Calculated properties

crystal & theory & remark & activation barrier from the adsorbed reactant [eV] \\
\hline
Ru(10$\bar{1}$5): BHOC(CH$_{3}$)(CHC(CH$_{3}$)(O))* -> BOC(CH$_{3}$)(CHC(CH$_{3}$)(O))* + H* & r2SCAN+rVV10//rev-vdW-DF2 & the same calculation in rev-vdW-DF2 missed its lab check & 0.01 \\